- C15 TaCo2 (Fd-3m): DFT (r2SCAN) N(EF) with SOC 0.75 per eV per atom, cohesive energy including spin-orbit coupling 5.70 eV/atom
- Hf2Ni6Al intermetallic (P-3m1, no. 164): DFT (r2SCAN) N(EF) with SOC 0.43 per eV per atom, cohesive energy including spin-orbit coupling 5.24 eV/atom
- yttrium tin germanide (YSn2Ge) (P4/mmm, no. 123): DFT (r2SCAN) N(EF) with SOC 0.50 per eV per atom
- bismuth copper zirconium sulfide (Bi2CuZrS5) (Cmc2_1, no. 36): r2SCAN+rVV10 N(EF) with SOC 0.22 per eV per atom